When CuAl2-type Ta2Ni in #140 (+3% (001) biaxial strain, out-of-plane dimension fixed) is calculated with HSE06, the theoretical band gap Eg is 0.0 eV. In the lab, unstrained Ta2Ni (C16, I4/mcm) shows a band gap of 0 eV (a metal, no gap).

When Ba4In3Ga3Si2 in #44 is calculated with vdW-DF2, the volume is 34 Å^3/atom.

We ran PBEsol on Pb2Cd2S3Se in #166 (remark: doubtful) and found that its ε(0) is 64.

When ZrNiCdAl in #187 is calculated with BLYP (remark: doubtful: it includes the strain energy of another functional's geometry), the formation energy is -0.2 eV atom⁻¹.

We ran PBEsol on ordered Sn0.25Si0.75O2 in #47 and found that its theoretical smallest valence-to-conduction band gap at the same k-point is 3.067 eV.

We ran HSEsol on TiNi2Si2 in I4/mmm and found that its volume is 12 Å^3/atom.

We ran PBEsol on VNbCN in #129 and found that its formation energy is -0.8 eV atom⁻¹.

We ran PBEsol on Ga2S2Te in #9 and found that its aggregate shear-wave velocity VS is 2.019 km/s and its Debye temperature from elastic wave velocities is 227.4 K.

When Al2TaC3 in #164 (+2% (10-10) biaxial strain, out-of-plane dimension fixed) is calculated with WC, the average DOS within approximately ±0.2 eV of the Fermi level is 0.299 states/eV per atom.

When Ga3B2P5 in Imm2 is calculated with SevenNet-0 (machine-learned potential), the incompressibility is 84 GPa.

When In8Bi7P in #216 is calculated with r2SCAN, the highest Γ-point phonon frequency of the simulation cell is 244.2 1/cm and the enthalpy of mixing ΔH_mix from the F-43m end members InP and InBi is 35.41 meV atom⁻¹.

When NbInSn in Cmcm is calculated with HSE06, the volume is 21 Å^3/atom.

When Ti2V2CN3 in #65 is calculated with optPBE-vdW, the average DOS within approximately ±0.2 eV of the Fermi level is 0.564 states/eV per atom.

We ran r2SCAN on ordered Sn0.25Si0.75 in #63 (-3% (001) biaxial strain) and found that its unit-cell edge length a is 7.908 angstrom, its length of lattice vector b is 11.18 angstrom, its unit-cell parameter c is 4.075 angstrom, its mass density is 3.743 g/cm³, its mean distance to the closest neighbouring atom is 2.412 angstrom and its minimum first-shell distance around Sn is 2.478 angstrom.

We ran r2SCAN on SrInClBr2 in #11 (+2.4% (001) biaxial strain) and found that its volume is 35 Å^3/atom.

When ordered In0.75Ga0.25N in #6 is calculated with GFN1-xTB (tight binding), the volume is 16 Å^3/atom.